- PtNiGe2 (P21/c), (010) surface, 8.9 Å film: DFT-r2SCAN density of states within about 0.2 eV of the Fermi level 0.379 states/eV per atom
- scheelite-type CaZnF<sub>4</sub>, (001)-oriented surface, 8.4 Å film: DFT (LDA) ionization potential 8.68 eV
- MnFeB<sub>8</sub> (No. 10), (110)-oriented surface, 7.5 Å film: DFT (LDA) net magnetic moment 0.04 μB per atom
- IrNiGe2 (P21/m), (010) surface, 7.2 Å film: DFT-PBE work function 4.66 eV